Simulation summary

Calculations on wurtzite ZnO containing 16.7 at.% magnesium relative to total cations ((0001) film, εxx = εyy = +2%, single SQS cell (Zn40Mg8O48)) with r2SCAN+rVV10 (remark: not checked against measurements) yield a lattice constant a of 3.296 Å and a lattice constant c of 5.060 Å. Calculations on the Σ17 (410)[001] symmetric tilt grain boundary in bcc Ta with PBEsol with spin–orbit coupling + Landauer transport (remark: the same calculation in r2SCAN missed its lab check) yield a specific resistance of 0.592 fΩ m², a mean electron reflection probability of 51.7 % and a Landauer conductance per area of 0.8722 ×10¹⁵ S/m². Calculations on aqueous [Hf(H2O)8]⁴⁺ (square antiprismatic, singlet) with ωB97M-V/SMD//B3LYP-D4 with 12 explicit outer waters yield a mean total intrinsic atomic orbital charge on the outer waters of 1.14 e. Calculations on L12 ScGa3 in Pm-3m (r2SCAN structure) with DFT-PBEsol yield a mean Fermi velocity of 8.94 ×10⁵ m/s. Calculations on the gas-phase dissociation Mg(OH)(OiPr)⁺ → Mg(OH)⁺ + OiPr with ωB97M-V//ωB97X-D3(BJ) (remark: not checked against measurements) yield a dissociation energy at 0 K of 2.57 eV. With r2SCAN with a full core hole, we obtain for an O atom (neighbours In at 2.07 Å (which has 6 O), In at 2.12 Å (6 O), In at 2.21 Å (6 O), Zn at 2.30 Å (5 O)) in amorphous In-Ga-Zn oxide (In:Ga:Zn = 10:1:1) (defect-free, quenched sample 3, 1 eV broadening, energy scale calibrated to ZnO's measured peak) (remark: not checked against measurements; a learned potential made the glass) a peak cross-section of the O K-edge absorption (1st of 2 peaks) of 1.02 Mb and a peak cross-section of the O K-edge absorption (2nd of 2 peaks) of 0.79 Mb. With DFT-HSE06, we obtain for F on O's site in a stack of monoclinic HfO2(010) between TiN(001) electrodes with 7.5 more O per nm² (d = 1.6 Å from the electrode's outermost plane, interface 1, 1 Hf + 1 Ti coordination, 9.4×10¹³ cm^-2) (remark: one site in one model) a number of Bader electrons that the electrode gains from the defect of 0.35 and a Bader charge of the F atom of -0.78 e. Calculations on a Ga atom (bonded to 4 O; 3.66 Å from the defect) at interstitial H (charge -1; as H on metal; nearest metals Zn at 1.7 Å, Ga at 1.7 Å, Zn at 2.3 Å, Zn at 2.7 Å and Ga at 3.1 Å) in amorphous mixed oxide of indium, gallium and zinc in the atomic proportions 4:1:1 with HSE06 on r2SCAN geometries (remark: such values missed their lab check; a learned potential made the glass; usually not the lowest form at this charge) yield a quadrupole coupling C_Q of ⁷¹Ga of -25.7 MHz. Calculations on the reaction Zn* + 2 F* + SiI4(g) → Zn vacancy + ZnFI(g) + SiFI3(g) at a top Zn atom (originally bonded to 5 F) on ZnF2 (110) surface (1.65 nm² supercell) with rev-vdW-DF2//r2SCAN+rVV10 (remark: r2SCAN+rVV10 missed its lab check on which materials etch) yield an overall reaction energy per atom removed of 1.72 eV. Calculations on bis(ethylcyclopentadienyl)ruthenium adsorbed on a full inhibitor layer of butanethiol (bound by BuSH → C4H9S* + ½ H2; 6.1 per nm²), less one molecule per cell, on clean Co(0001) surface (surface cell area 1.47 nm², p = 10 Pa) with transition-state theory on r2SCAN+rVV10 (remark: not checked against measurements; with estimated vibrations) yield a log10 of the equilibrium fractional coverage by the intact molecule, ignoring reactions (250 °C) of -9.6. Calculations on the nitrogen-on-oxygen substitutional defect in InGaZnO4 (amorphous, 270 K/ps cooling) (at an O site with original bond lengths of 1.89, 1.95 and 2.10 Å (Zn–O) and 2.17 Å (In–O)) with HISS (remark: a learned potential made the glass; not checked against measurements, and a related check on crystals missed; one site in one model) yield a reaction energy of filling the O vacancy (negative if favourable) (from ½N2, charge 0 when empty and -1 when filled, Fermi level at the conduction band minimum) of -0.44 eV and a reaction energy of filling the O vacancy (negative if favourable) (from ½N2, charge +2 when empty and -1 when filled, Fermi level at the conduction band minimum) of -1.53 eV. With r2SCAN+rVV10//rev-vdW-DF2, we obtain for the surface reaction CCHCHCHCHCC(ads) + O(ads) → CCHCHCCHCC(ads) + OH(ads) on Mo(110) (remark: the same calculation in rev-vdW-DF2 missed its lab check) an activation barrier from the separately adsorbed reactants of 1.69 eV. With DFT-HSE06, we obtain for V_Ga–V_P in gallium phosphide (charge +2, spin 1, about Cs symmetry, nucleus: P with 4 Ga at 2.36 to 2.37 Å, 3.89 Å from the atom with the most spin, mean of 2 alike) (remark: the isotropic part lacks core polarization) an isotropic ³¹P hyperfine coupling a of 18.0 MHz and an axial ³¹P hyperfine coupling b (A∥ = a + 2b) of 7.72 MHz. Calculations on cleavage of the AsF–H bond in gas-phase AsHF with CCSD(T)//ωB97X-D3(BJ) (remark: not checked against measurements) yield a bond dissociation energy at 0 K of 2.76 eV. Calculations on the dissociation of adsorbed CH3CHNHCH3 into adsorbed CH3CNHCH3 and H on the Ni/Si-terminated NiSi(111) surface with harmonic transition-state theory on rev-vdW-DF2 (remark: this method missed its lab check on barriers; the barrier may be too low, as DFT didn't follow the whole path) yield a log10 of the forward rate constant in s⁻¹ (200 °C) of 3.2, a log10 of the forward rate constant in s⁻¹ (300 °C) of 5.2, a log10 of the forward rate constant in s⁻¹ (400 °C) of 6.5 and a log10 of the backward rate constant in s⁻¹ (300 °C, per site at unit coverages) of 3.4. With PBEsol + non-self-consistent spin-orbit coupling on rescaled r2SCAN geometries, we obtain for a free-standing 0.48 nm thick (111) film of niobium in Im-3m (at 300 K, for charge transport in the [10-1] direction in a slab of 5 atomic planes) (remark: not checked against measurements) a ballistic conductance per width (Fermi level shifted by -0.2 eV) of 4.10 G₀/nm, a ballistic conductance per width (Fermi level shifted by -0.1 eV) of 3.94 G₀/nm, a ballistic conductance per width (Fermi level shifted by +0.1 eV) of 4.16 G₀/nm and a ballistic conductance per width (Fermi level shifted by +0.2 eV) of 4.47 G₀/nm.